First-principles data

Q: What does HSE06 give for an Al dopant on a Hf site (AlHf) in ferroelectric orthorhombic hafnium oxide (charge +1, spin 1, about C1 symmetry, nucleus: O with 3 Hf at 2.04 to 2.12 Å, 2.65 Å from the atom with the most spin) (remark: a lower, rearranged state exists; the electron may be partly the host's own)?
A: The principal ¹⁷O hyperfine value (smallest in size) is 0.87 MHz, the principal ¹⁷O hyperfine value (middle in size) is 1.20 MHz, the principal ¹⁷O hyperfine value (largest in size) is -7.53 MHz and the core-polarization part of the isotropic ¹⁷O hyperfine coupling is 2.25 MHz.

Q: What does r2SCAN+rVV10 give for wurtzite GaN with La on 16.7% of the cation sites ((0001) film at -3% biaxial strain, one quasi-random Ga40La8N48 cell)?
A: The volume per cation site is 24.37 Å³, the c/a ratio is 1.696, the mean internal parameter u is 0.3705 and the mean in-plane stress (positive if tensile) is -10.2 GPa.